an unsupported (011) nanosheet comprising 8 cationic layers of orthorhombic Pca21-ZrO2 (c as polar axis, both surfaces N-substituted, each with 1 × 2 N replacing 1 × 3 O per 38 Å²) was studied in PBEsol on r2SCAN+rVV10 geometries (remark: not checked against measurements; it may have no barrier to the lower form; only metastable), where its vacuum level (VL) offset of the +P face with respect to the −P face equals -0.88 eV.

an unsupported (001) nanosheet comprising 6 cationic layers of orthorhombic Pca21-Hf0.5Zr0.5O2 (polar c axis, alternating Hf and Zr planes, 3 H2O adsorbed on each surface per 26 Å² cell, surfaces labeled by the as-cut polarization) was studied in HSE06 on r2SCAN+rVV10 geometries (remark: not checked against measurements; the film left that phase as it relaxed, and what it became depends on the search; some molecules are loosely bound and turn easily; sensitive to the arrangement of H), where its vacuum level (VL) offset of the +P face with respect to the −P face equals 0.30 eV.

Within HSE06 on r2SCAN+rVV10 geometries, an unsupported (111) nanosheet comprising 3 cationic layers of orthorhombic Pca21-HfO2 (polar axis: c, adsorbed H2O: 4 per face, cell area: 45 Å²) (remark: not checked against measurements; some molecules are loosely bound and turn easily; sensitive to the arrangement of H) is found to have a vacuum level (VL) offset of the +P face with respect to the −P face of -2.55 eV and an ionization energy shift with respect to the bare film (referenced to the bulk band edge, average of both faces) of -0.63 eV.